First-principles data

K4HgP2(11-20) [R-3m] (thickness t = 14.0 Å) was studied in DFT-PBE, where its VBM depth below vacuum equals 2.76 eV.
Within DFT-r2SCAN, RbO(100) [Immm] (thickness t = 4.2 Å) is found to have a VBM depth below vacuum of 1.98 eV.